Simulation summary

- Al3C2Zr5 (space group P6_3/mmc): r2SCAN meta-GGA cell volume per atom 18.1 Å3/atom
- Cu2Ge2Te3 (space group P3_1): r2SCAN+rVV10 cell volume per atom 25.9 Å3/atom
- AuCuSe (space group P2_1/m): r2SCAN+rVV10 cell volume per atom 18.7 Å3/atom
- B8CoV (space group P2_12_12): r2SCAN meta-GGA cell volume per atom 7.4 Å3/atom
- cubic O4Ru, no spin: r2SCAN+rVV10 cell volume per atom 14.3 Å3/atom
- YNi2F7 (space group P212121): r2SCAN+U cell volume per atom 12.3 Å3/atom
- In3P2 (space group Cmc2_1): r2SCAN+rVV10 cell volume per atom 25.9 Å3/atom
- CO5Te (space group P2_1/c): r2SCAN meta-GGA cell volume per atom 15.9 Å3/atom